DFT-r2SCAN run on NbVSi [P3m1] finished: calculated energy band gap = 0.00 eV